DFT results

| formula | symmetry | case | theory | remark | ionization potential [eV] |
|---|---|---|---|---|---|
| anatase-type zirconium dioxide (001) | I4_1/amd | 13.5 Å film | LDA | - | 6.26 |
| zinc-blende Si0.5Ge0.5 (110) | - | 7.9 Å film, hydrogen-capped | HSE06@PBE | - | 4.93 |
| ordered In0.25Ga0.25Al0.5N (010) | Cm | 4.8 Å film | PBE+D3(BJ) | - | 5.27 |
| BiBr4I2In | P1 | isolated sheet, 2 layers | LDA | - | 6.52 |
| Sc3InN4 | P4/mmm | (110) surface, 4.6 Å film | HSE06+D3(BJ)-ATM | - | 4.30 |
| LuF3 | P-3m1 | (10-10) surface, 6.7 Å film | PBE | - | 8.86 |
| rutile germania (001) | P4_2/mnm | 5.8 Å film | HSE06@PBE | - | 9.57 |
| ordered Hf0.5Ti0.5O2 (100) | C2/m | 10.0 Å film | PBEsol | - | 6.04 |
| Al2GaSb3 (010) | Imm2 | 13.0 Å film | PBEsol | - | 4.72 |
| AsIn3Sb2 (010) | Imm2 | 13.8 Å film | PBE | - | 4.58 |
| ordered Cd0.5Hg0.5Te (11-20) | P3m1 | 6.8 Å film | optB88-vdW | - | 5.35 |
| ordered Cs0.5Rb0.5AuSe (010) | Amm2 | 14.3 Å film | HSE06@PBE | - | 4.73 |
| ordered GaSe0.875S0.125 | Cm | isolated sheet, 2 layers | HSE06@PBE | doubtful | 5.84 |
| Ga3SeTe2 | - | Sb_{Te} (site 4 of 4) in a sheet, 1 in 12 | HSE06 | - | 5.70 |
| SnSi2Ge3 | Pmn21 | (100) surface, 8.2 Å film, hydrogen-capped | PBE | - | 4.63 |
| Al5As6Ga (10-10) | P31m | 12.1 Å film | HSE06@PBE | - | 5.71 |